{"compound": "MnS", "space_group": "I-4m2", "method": "AM05", "theoretical band gap [eV]": 1.03}
{"compound": "MoSeS", "space_group": "P-6m2", "system": "+1.5% biaxial strain in the (0001) plane", "method": "DFT (LDA)", "electron effective mass [electron masses]": 0.74}
{"compound": "SnPdPtSi", "space_group": "Pmc2₁, orthorhombic", "method": "DFT-PBEsol", "density of states within about 0.2 eV of the Fermi level [states/eV per atom]": 0.243}
{"compound": "AlGa₂In₂As₅", "space_group": "Cm, monoclinic", "system": "uniaxially strained by +0.5% along [001]", "method": "GFN1-xTB (tight binding)", "remark": "doubtful: the reference from which the result counts may be unsound", "energy relative to the unstrained cell [meV/atom]": -5.501}